Computed values

Calculations on an O atom (bonded to 1 Ga and 3 Zn at 1.89 to 2.13 Å) in amorphous InGaZnO_x (In/Ga/Zn molar ratio 1/3/2) (quenched sample no. 6, free of defects) with r2SCAN (remark: such values missed their lab check; a learned potential made the glass; the sign means little, as η is near 1) yield a C_Q(¹⁷O) of -2.70 MHz and an EFG asymmetry parameter η of 0.92.
With HSE06 on r2SCAN geometries, we obtain for an In atom (bonded to 5 O at 2.04 to 2.16 Å) in a-In-Ga-O (cation ratio In:Ga = 2:1) (quenched sample no. 3, free of defects) (remark: such values missed their lab check, which had only other elements; a learned potential made the glass) a ¹¹⁵In nuclear quadrupole coupling constant (C_Q) of 363 MHz.
Calculations on ZnF* + * → Zn* + F* on Pt(111), with * a surface site with rev-vdW-DF2 (remark: this method puts whole depositions too far uphill) yield a reaction energy with each species adsorbed separately of 1.16 eV.
Calculations on the step HCOOH* → COOH* + H* on p-cymene-precovered Ru(10-15) (0.6 p-cymene/nm²) (1.69 nm² cell, cymene: p-cymene) with harmonic transition-state theory on r2SCAN+rVV10//rev-vdW-DF2 (remark: the same calculation in rev-vdW-DF2 missed its lab check on clean surfaces' barriers; the search may have missed a lower arrangement of the layer) yield a base-10 logarithm of the per-site reverse rate constant in s⁻¹ at 300 °C and unit coverages of 3.0.
Calculations on a Ga atom (bonded to 4 O; to 5 O without the defect; 2.43 Å from the defect) at an O vacancy holding two H (charge +2; as one H on metal and a hydroxyl; the missing O was bonded to 1 In, 1 Ga and 2 Zn; nearest metals Zn at 2.0 Å, Zn at 2.0 Å, In at 2.2 Å, Ga at 2.4 Å and Zn at 3.4 Å) in amorphous InGaZnO_x (In/Ga/Zn molar ratio 1/1/2) with HSE06 on r2SCAN geometries (remark: such values missed their lab check; a learned potential made the glass) yield a ⁷¹Ga quadrupolar coupling constant C_Q of -17.7 MHz.
With HSE06 ΔSCF on r2SCAN geometries, we obtain for a Si-for-In substitution complexed with a P-on-In antisite defect in ZB indium(III) phosphide (charge +1, atom: P with 3 P at 2.24 to 2.27 Å, part of the defect) (remark: such values missed their lab check, which had only other elements; one k-point can split like atoms by about 0.3 eV) a P 2p core-level shift relative to the perfect crystal of 1.90 eV.
With HSE06 on r2SCAN geometries, we obtain for an In atom (bonded to 6 O at 2.11 to 2.44 Å) in a-In-Zn-O (cation ratio In:Zn = 1:5) (quenched sample no. 5, free of defects) (remark: such values missed their lab check, which had only other elements; a learned potential made the glass) a ¹¹⁵In nuclear quadrupole coupling constant (C_Q) of 123 MHz.
With r2SCAN ΔSCF on r2SCAN+rVV10 geometries, we obtain for an O atom (in C11H20O2; bonded to C, and to Si of the surface; accepting an H bond from O) of reacted 2,2,6,6-tetramethyl-3,5-heptanedione (enol) (inserted into a surface Si-N bond) on amorphous Si3N4 surface with 4.3 NH2 and 4.3 NH groups per nm² (areal coverage of 0.43 per square nanometer) (remark: its lab check passed, but had no case like this; one small patch, and a learned potential made the glass; the surface is metastable, as it has a lower form; other products may be lower) an EB(O 1s) (adsorbate-free surface E_vac = 0, calibrated to one experimental line) of 535.64 eV.
Calculations on an H atom (neighbours Ga at 1.52 Å (which has 4 O); nearest O at 2.35 and 2.52 Å) at an O vacancy with one H 2.5 Å away (charge 0; as H on metal; the missing O was bonded to 3 Ga; the metals nearest to the vacant site are Ga at 1.8 Å, Ga at 1.8 Å, Ga at 2.5 Å, Ga at 3.1 Å and Ga at 3.4 Å) in amorphous Ga2O3 with HSE06 on r2SCAN geometries (remark: not checked against measurements; a learned potential made the glass; this form is never the stable one in HSE06) yield an isotropic ¹H HFCC of 24.9 MHz, a ¹H HFCC (smallest-magnitude principal component) of 22.5 MHz, a ¹H A-tensor principal value (middle by absolute value) of 23.5 MHz and a largest-magnitude eigenvalue of the ¹H hyperfine matrix of 28.7 MHz.
Calculations on the intermediate in the aqueous cleavage of the Si-Si bond of SiH2F-SiH3 (a cluster model of silicon) by OH⁻ with N(CH3)4⁺ (3 further explicit waters, etchant at 1 mol/L, its parts already together, associative path; at this point: adduct) with ωB97M-V/SMD//B3LYP-D4 yield a Wiberg bond order between the central Si and the leaving Si of 0.94, an IAO partial charge of the central Si of 0.93 e, a leaving-silicon IAO charge of 0.29 e and a Si-O Wiberg bond order (new bond) of 0.48.
Calculations on a N-site vacancy complexed with a Ge-for-Al substitution in wurtzite aluminum nitride [#186] (net charge -3, electron spin 1/2, roughly Cs local symmetry) with PBEsol on HSE06 geometries yield a combined contribution of all aluminum atoms to the net spin magnetisation of 0.29 electrons, a combined contribution of all germanium atoms to the net spin magnetisation of 0.34 electrons and a combined contribution of all nitrogen atoms to the net spin magnetisation of 0.37 electrons.
Calculations on an O vacancy with added S near the interface of orthorhombic Hf0.5Zr0.5O2(100) on amorphous SiO2 (offset 0.7 Å from interface no. 1 toward the interior of the orthorhombic Hf0.5Zr0.5O2) with HSE06 (remark: one site in one model; this method missed its lab check) yield an isotropic 33S hyperfine parameter at the most spin-polarized atom in charge state +1 of 58.5 MHz.
Calculations on an O-site vacancy complexed with an Al-for-Y substitution in cubic yttria (charge -1, spin 1/2, on the Y site with 6 O at a mean 2.28 Å, about C1 symmetry, nucleus: O with 4 Y at 2.25 to 2.31 Å, 4.16 Å from the atom with the most spin) with HSE06 yield a ¹⁷O principal hyperfine coupling constant (smallest in magnitude) of -5.56 MHz, an intermediate-magnitude principal value of the ¹⁷O hyperfine tensor of -5.61 MHz, a ¹⁷O principal hyperfine coupling constant (largest in magnitude) of -10.1 MHz and a core-polarization contribution to the ¹⁷O isotropic hyperfine coupling constant of 1.03 MHz.
With r2SCAN-D4//ωB97X-D3(BJ), we obtain for the gas-phase ligand exchange Ta(CH3)3Cl2 + AlCl3 → Ta(CH3)2Cl3 + Al(CH3)Cl2 (remark: not checked against measurements) an enthalpy change from reactants to products at 298 K of -17.9 kJ/mol.
With LAK on r2SCAN geometries, we obtain for an O atom (bonded to 2 In and 2 Zn; 3.59 Å from the defect) at an O vacancy (charge +2; the missing O was bonded to 3 In and 1 Zn; nearest metals In at 2.3 Å, In at 2.5 Å, In at 2.6 Å, In at 2.8 Å and Zn at 2.9 Å) in a-In-Zn-O (cation ratio In:Zn = 2:1) (remark: such values missed their lab check; a learned potential made the glass; includes a lasting rearrangement of the glass) a C_Q(¹⁷O) of -2.52 MHz.
With r2SCAN ΔSCF, we obtain for an In atom (with a share of the trapped electrons; neighbours O at 2.14, 2.20, 2.23 and 2.23 Å; nearest metal Zn at 2.58 Å; 1.97 Å from the defect) at an O vacancy with one H 3.0 Å away (charge -1; as H on metal; the missing O was bonded to 1 In, 1 Ga and 1 Zn; the metals nearest to the vacant site are Zn at 1.6 Å, In at 2.0 Å, Ga at 2.5 Å, Zn at 3.1 Å and Zn at 3.5 Å) in a-InGaZnO4 (cooling rate 270 K/ps) (remark: not checked against measurements; a learned potential made the glass; it may ionize in a larger cell; metals trap two of the electrons, and in HSE06 such forms are almost never as stable as charge +1; includes a lasting rearrangement of the glass; without the cell's charged background, about 0.2 eV higher per unit of positive charge) a core-electron binding energy shift ΔCEBE of In 3d from the In mean in the defect-free film of -0.72 eV.
With HSE06, we obtain for an O vacancy with added 2 H near the interface of amorphous HfO2 on amorphous SiO2 (model 2) (1.0 Å into the amorphous HfO2 from interface 1) (remark: one site in one model; the passivant doesn't stay bonded at the defect; this method missed its lab check) an isotropic 177Hf hyperfine parameter at the most spin-polarized atom in charge state +3 of 626.7 MHz.
With r2SCAN+rVV10, we obtain for the reaction O-SiMe2(NMe2)* + O3 → O-SiMe(NMe2)(OOOMe)* (oxidant's insertion; following O-H* + SiMe2(NMe2)2 → O-SiMe2(NMe2)* + HNMe2; the grafted Si is bonded to one O of the surface) on OH-terminated α-cristobalite SiO2(101), 4.9 single SiOH/nm² (surface supercell of 1.63 nm²) (remark: not checked against measurements) an adsorption energy before reaction (negative if bound) of -0.31 eV and a reaction energy relative to the separated reactants of -2.96 eV.
Calculations on the transfer of one hydrogen atom from CH3CH2OH* to the surface, leaving CH3CH2O*, on Mo(110) initially covered with 2.3 Cp rings/nm² (A = 1.75 nm²) with RPBE//rev-vdW-DF2 (remark: the reactant is unbound in this method, so this means little) yield an activation barrier relative to the adsorbed reactant of 0.30 eV.
With r2SCAN+rVV10, we obtain for a C atom (bonded to N and 2 C, and to W of the surface; C-N 1.41 Å, C-C 1.42 to 1.45 Å, C-surface W 2.20 Å) of intact adsorbed benzotriazole on bare (110)-oriented tungsten surface (areal coverage of 0.88 per square nanometer) a height above the topmost non-hydrogen atom of the adsorbate-free surface of 2.1 Å.
Calculations on the gas-phase dissociative electron attachment e⁻ + AlMe2(NC4H8) → AlMe2⁻ + NC4H8 (ligand: pyrrolidino) with CCSD(T)//ωB97X-D3(BJ) (remark: not checked against measurements) yield a thermochemical threshold at 0 K of 3.14 eV.
Calculations on bulk AlP (F-43m) in which C substitutes for 6.25% of the P (N_C = 1.5×10²¹ cm⁻³) (periodic charge-neutral doping, pristine r2SCAN lattice constants, SOC not included) with LAK on r2SCAN geometries (remark: the same calculation in HSE06 missed its lab check) yield a m_opt (pristine host, rigid-band model, equal hole density) of 0.692 m_e and an unscreened plasma energy of the undoped host in the rigid-band approximation at the same hole concentration of 1.74 eV.
With rev-vdW-DF2, we obtain for an ordered monolayer of the phosphonic acid C11H23O3P (R-PO(OH)2 → RPO3H* + ½ H2, R = undec-10-enyl) on clean TiN(100) surface (remark: this kind of calculation missed its lab check) a packing density with the lowest energy per molecule among 3.2, 3.74 and 4.48 of 3.74 molecules/nm².
With HSE06 ΔSCF on r2SCAN geometries, we obtain for an In atom (neighbours O at 2.06, 2.12, 2.14, 2.21 and 2.29 Å; nearest metal In at 3.12 Å; 2.2 Å from the defect) at an O vacancy (charge +2; the missing O was bonded to 2 In and 1 Ga; nearest metals In at 2.2 Å, In at 2.3 Å, Ga at 2.8 Å, Ga at 3.3 Å and Ga at 3.5 Å) in a-In-Ga-O (cation ratio In:Ga = 1:2) (remark: not checked against measurements; a learned potential made the glass; includes a lasting rearrangement of the glass; without the cell's charged background, about 0.2 eV higher per unit of positive charge) a core-electron binding energy shift ΔCEBE of In 3d from the In mean in the defect-free film of 0.67 eV.